Computed values

* Hf2PdP [Cmcm]: PBEsol D(E) averaged from about 0.2 eV below to about 0.2 eV above EF 0.604 states/eV per atom